* Au2Ag3Zn6 (space group C2/m), (100)-oriented surface, 18.7 Å film: GAM density of states N(E) averaged over approximately EF ± 0.2 eV 0.285 states/eV per atom
* TaIr2Ga (space group I4/mmm), (100)-oriented surface, 4.0 Å film: GGA-PBEsol density of states N(E) averaged over approximately EF ± 0.2 eV 0.953 states/eV per atom